| Compound | Space group | Case | Functional | Remark | Result |
|---|---|---|---|---|---|
| 4H-carborundum | - | O–vacancy defect pair (O_C–V_C), ground-state structure at each charge state q | HSE06 | not checked against measurements | hydrostatic strain-induced shift in formation energy for charge state q = +2 at ΔV/V = -1.5%, with EF at the valence band maximum -43 meV; hydrostatic strain-induced shift in formation energy for charge state q = +2 at ΔV/V = +1.5%, with EF at the valence band maximum 31 meV; formation energy at -2% (001) biaxial strain relative to the unstrained crystal, charge state +2, Fermi level at the valence band maximum -561 meV; formation energy at +2% (001) biaxial strain relative to the unstrained crystal, charge state +2, Fermi level at the valence band maximum 699 meV; formation enthalpy change of the defect in charge state +2 with uniaxial loading along [100] to -1% strain, preferred orientation, Fermi energy at the valence-band edge -21 meV; formation enthalpy change of the defect in charge state +2 with uniaxial loading along [100] to +1% strain, preferred orientation, Fermi energy at the valence-band edge 137 meV |
| β-Si3N4 | P63/m | Re on Si's site, in its lowest form at each charge | HSE06 | the supercell may bias an open shell's anisotropy; not checked against measurements | hydrostatic strain-induced shift in formation energy for charge state q = +1 at ΔV/V = -1.5%, with EF at the valence band maximum 168 meV; hydrostatic strain-induced shift in formation energy for charge state q = +1 at ΔV/V = +1.5%, with EF at the valence band maximum -169 meV; formation energy at -2% (001) biaxial strain relative to the unstrained crystal, charge state +1, Fermi level at the valence band maximum 227 meV; formation energy at +2% (001) biaxial strain relative to the unstrained crystal, charge state +1, Fermi level at the valence band maximum -301 meV; formation enthalpy change of the defect in charge state +1 with uniaxial loading along [100] to -1% strain, preferred orientation, Fermi energy at the valence-band edge -27 meV; formation enthalpy change of the defect in charge state +1 with uniaxial loading along [100] to +1% strain, preferred orientation, Fermi energy at the valence-band edge -103 meV |
| diamond cubic elemental silicon | Fd-3m | Ga–Cu defect pair (Ga_Si–Cu_i), ground-state structure at each charge state q | HSE06 | - | ΔEf (q = 0) at a hydrostatic volume change ΔV/V0 = -1.5% 82 meV; ΔEf (q = 0) at a hydrostatic volume change ΔV/V0 = +1.5% -79 meV; formation energy shift for q = 0 under -2% in-plane biaxial strain on (001), energetically preferred orientation 132 meV; formation energy shift for q = 0 under +2% in-plane biaxial strain on (001), energetically preferred orientation -139 meV; ΔE_form (-1% strain, uniaxial stress ∥ [110], q = 0, most stable orientation) 27 meV; ΔE_form (+1% strain, uniaxial stress ∥ [110], q = 0, most stable orientation) -36 meV |
| baddeleyite-type hafnium(IV) oxide | - | Hf-site Ru, ground-state structure at each charge state q | HSE06 | the supercell may bias an open shell's anisotropy; not checked against measurements | hydrostatic strain-induced shift in formation energy for charge state q = -1 at ΔV/V = -1.5%, with EF at the valence band maximum 9 meV; hydrostatic strain-induced shift in formation energy for charge state q = -1 at ΔV/V = +1.5%, with EF at the valence band maximum 14 meV; formation energy at -2% (001) biaxial strain relative to the unstrained crystal, charge state -1, Fermi level at the valence band maximum -36 meV; formation energy at +2% (001) biaxial strain relative to the unstrained crystal, charge state -1, Fermi level at the valence band maximum 39 meV; formation energy relative to the unstrained crystal at -1% strain under [100] uniaxial stress, charge -1, Fermi energy at the valence band edge 45 meV; formation energy relative to the unstrained crystal at +1% strain under [100] uniaxial stress, charge -1, Fermi energy at the valence band edge -42 meV |
| alpha-aluminum(III) oxide | R-3c | Mo at an interstitial site, ground-state structure at each charge state q | HSE06 | the supercell may bias an open shell's anisotropy; not checked against measurements | hydrostatic strain-induced shift in formation energy for charge state q = +2 at ΔV/V = -1.5%, with EF at the valence band maximum 474 meV; hydrostatic strain-induced shift in formation energy for charge state q = +2 at ΔV/V = +1.5%, with EF at the valence band maximum -462 meV; formation energy at -2% (001) biaxial strain relative to the unstrained crystal, charge state +2, Fermi level at the valence band maximum 976 meV; formation energy at +2% (001) biaxial strain relative to the unstrained crystal, charge state +2, Fermi level at the valence band maximum -502 meV; formation enthalpy change of the defect in charge state +2 with uniaxial loading along [100] to -1% strain, preferred orientation, Fermi energy at the valence-band edge 169 meV; formation enthalpy change of the defect in charge state +2 with uniaxial loading along [100] to +1% strain, preferred orientation, Fermi energy at the valence-band edge -94 meV |
| wurtzite aluminium nitride | - | Al-site Fe, ground-state structure at each charge state q | HSE06 | not checked against measurements | hydrostatic strain-induced shift in formation energy for charge state q = -1 at ΔV/V = -1.5%, with EF at the valence band maximum 101 meV; hydrostatic strain-induced shift in formation energy for charge state q = -1 at ΔV/V = +1.5%, with EF at the valence band maximum -101 meV; formation energy at -2% (001) biaxial strain relative to the unstrained crystal, charge state -1, Fermi level at the valence band maximum 374 meV; formation energy at +2% (001) biaxial strain relative to the unstrained crystal, charge state -1, Fermi level at the valence band maximum -415 meV; formation energy relative to the unstrained crystal at -1% strain under [100] uniaxial stress, charge -1, Fermi energy at the valence band edge 65 meV; formation energy relative to the unstrained crystal at +1% strain under [100] uniaxial stress, charge -1, Fermi energy at the valence band edge -68 meV |
| L12 scandium trialuminide | - | Al-site Si | PBEsol | not checked against measurements | change in defect formation energy at -1.5% volumetric strain under hydrostatic deformation -32 meV; change in defect formation energy at +1.5% volumetric strain under hydrostatic deformation 31 meV; strain-induced change in formation energy for the most favourable defect orientation, (001) biaxial strain of -2% -105 meV; strain-induced change in formation energy for the most favourable defect orientation, (001) biaxial strain of +2% 36 meV; ΔE_form (-1% strain, uniaxial stress ∥ [100], most stable orientation) -21 meV; ΔE_form (+1% strain, uniaxial stress ∥ [100], most stable orientation) 0 meV |
| rhombohedral lanthanum aluminium oxide | - | O-site F, ground-state structure at each charge state q | HSE06 | rough, as the host's stress is far from linear; not checked against measurements | hydrostatic strain-induced shift in formation energy for charge state q = +1 at ΔV/V = -1.5%, with EF at the valence band maximum 20 meV; hydrostatic strain-induced shift in formation energy for charge state q = +1 at ΔV/V = +1.5%, with EF at the valence band maximum -22 meV; formation energy at +2% (001) biaxial strain relative to the unstrained crystal, charge state +1, Fermi level at the valence band maximum 36 meV; formation enthalpy change of the defect in charge state +1 with uniaxial loading along [100] to -1% strain, preferred orientation, Fermi energy at the valence-band edge 78 meV; formation enthalpy change of the defect in charge state +1 with uniaxial loading along [100] to +1% strain, preferred orientation, Fermi energy at the valence-band edge 30 meV |
| periclase (magnesium monoxide) | - | F–vacancy defect pair (F_O–V_Mg), ground-state structure at each charge state q | HSE06 | the supercell may bias an open shell's anisotropy; not checked against measurements | hydrostatic strain-induced shift in formation energy for charge state q = +1 at ΔV/V = -1.5%, with EF at the valence band maximum 37 meV; hydrostatic strain-induced shift in formation energy for charge state q = +1 at ΔV/V = +1.5%, with EF at the valence band maximum -45 meV; E_f(ε) − E_f(0) for charge state q = +1 with EF at the VBM, biaxial strain ε = -2% in the (001) plane, most favorable orientation 70 meV; E_f(ε) − E_f(0) for charge state q = +1 with EF at the VBM, biaxial strain ε = +2% in the (001) plane, most favorable orientation -112 meV; formation enthalpy change of the defect in charge state +1 with uniaxial loading along [110] to -1% strain, preferred orientation, Fermi energy at the valence-band edge 35 meV; formation enthalpy change of the defect in charge state +1 with uniaxial loading along [110] to +1% strain, preferred orientation, Fermi energy at the valence-band edge 6 meV |
| wurtzite gallium mononitride | - | Ga-site Hf, ground-state structure at each charge state q | HSE06 | not checked against measurements | hydrostatic strain-induced shift in formation energy for charge state q = +1 at ΔV/V = -1.5%, with EF at the valence band maximum 137 meV; hydrostatic strain-induced shift in formation energy for charge state q = +1 at ΔV/V = +1.5%, with EF at the valence band maximum -131 meV; formation energy at -2% (001) biaxial strain relative to the unstrained crystal, charge state +1, Fermi level at the valence band maximum 400 meV; formation energy at +2% (001) biaxial strain relative to the unstrained crystal, charge state +1, Fermi level at the valence band maximum -265 meV; formation energy relative to the unstrained crystal at -1% strain under [100] uniaxial stress, charge +1, Fermi energy at the valence band edge 105 meV; formation energy relative to the unstrained crystal at +1% strain under [100] uniaxial stress, charge +1, Fermi energy at the valence band edge -34 meV |
| C (carbon) | Fd-3m | Ir substitutional, ground-state structure at each charge state q | HSE06 | - | hydrostatic strain-induced shift in formation energy for charge state q = -1 at ΔV/V = -1.5%, with EF at the valence band maximum 628 meV; hydrostatic strain-induced shift in formation energy for charge state q = -1 at ΔV/V = +1.5%, with EF at the valence band maximum -612 meV; E_f(ε) − E_f(0) for charge state q = -1 with EF at the VBM, biaxial strain ε = -2% in the (001) plane, most favorable orientation 1261 meV; formation enthalpy change of the defect in charge state -1 with uniaxial loading along [110] to -1% strain, preferred orientation, Fermi energy at the valence-band edge 254 meV; formation enthalpy change of the defect in charge state -1 with uniaxial loading along [110] to +1% strain, preferred orientation, Fermi energy at the valence-band edge -512 meV |
| alpha-quartz GeO2 | P3121 | Y on Ge's site, in its lowest form at each charge | HSE06 | not checked against measurements | hydrostatic strain-induced shift in formation energy for charge state q = -1 at ΔV/V = -1.5%, with EF at the valence band maximum 91 meV; hydrostatic strain-induced shift in formation energy for charge state q = -1 at ΔV/V = +1.5%, with EF at the valence band maximum -96 meV; formation energy at -2% (001) biaxial strain relative to the unstrained crystal, charge state -1, Fermi level at the valence band maximum 156 meV; formation energy at +2% (001) biaxial strain relative to the unstrained crystal, charge state -1, Fermi level at the valence band maximum -217 meV; formation enthalpy change of the defect in charge state -1 with uniaxial loading along [100] to -1% strain, preferred orientation, Fermi energy at the valence-band edge -10 meV; formation enthalpy change of the defect in charge state -1 with uniaxial loading along [100] to +1% strain, preferred orientation, Fermi energy at the valence-band edge -66 meV |